The neutral point defect In(Te) (next to 3 Ga) in InGa₃Te₂Se₂ (space group P3m1) (32-atom supercell, referenced to the pure elements) was studied in PBE+D3(BJ), where its formation energy equals 1.85 eV.
Within PBE+D3(BJ), a sheet of SnPtS2Se2 (space group P2/m) (2 layers) (remark: doubtful) is found to have a hole mass (harmonic mean over directions) of 0.662 m_e.
the (101̄0) CuH surface (space group P6₃mc) (t_film = 7.3 Å) was studied in GGA-PBE (remark: doubtful: it includes the strain energy of another functional's geometry), where its surface energy equals 0.59 J/m2.
The neutral point defect Si(Co) (site 2 of 2) in TiVCo₂Si₂ (space group Pmn2₁) (24-atom supercell, referenced to the pure elements) was studied in r²SCAN, where its formation energy equals 0.62 eV.
the (010) Ta₂O₅ surface (space group Cmmm) (t_film = 6.5 Å) was studied in GGA-PBEsol, where its ionization energy equals 5.64 eV.
Experimentally, AlP (cubic, F-43m) has a band gap of 2.42 eV. Within HSEsol, wurtzite AlP is found to have a theoretical widest gap near the Fermi level of 2.593 eV and a theoretical gap between filled and empty levels of 2.593 eV.
Measurements on SiO2 (amorphous) find an ionisation energy of 9.4 eV. The (001) surface of α-cristobalite SiO2 (space group P41212) (8.8 Å film) was studied in GGA-PBEsol, where its ionization energy equals 8.08 eV.
Within DFT-LDA, a sheet of MoSTe (space group Cm) (1 layer) (remark: doubtful: it includes the strain energy of another functional's geometry) is found to have a formation energy of -0.61 eV/atom.